Ru(EtCp)2 adsorbed on Ru(0001), with a full layer of H in fcc hollows (coverage 0.99 per nm², intact) was studied in r2SCAN+rVV10 (remark: not checked against measurements), where its adsorption energy (negative if bound) equals -0.96 eV.
Within RPBE-D3//r2SCAN+rVV10, octafluorocyclobutane adsorbed on bare amorphous InGaZnO4 (undissociated, 0.86 molecules/nm²) (remark: not checked against measurements; one small patch, and a learned potential made the glass) is found to have an adsorption energy (negative if bound) of -0.36 eV.